Calculated properties

cubic Ba<sub>2</sub>H<sub>6</sub>LiNa (Fm-3m, #225), element: H, temperature: 600, vacancies: 2; PET-MAD corrected by r2SCAN, by classical dynamics; log₁₀ D*(H) (value or upper bound, 600 K, 2% H vacancies, MD with a DFT-corrected MLIP): -6.14 cm²/s; base-10 logarithm of the partial ionic conductivity of hydrogen at 600 K with 2% of H sites unoccupied (value or upper bound): -1.21 log₁₀ of S/cm; E<sub>a</sub> for H diffusion (2% H-site vacancies, DFT-corrected MLIP-MD): 0.33 eV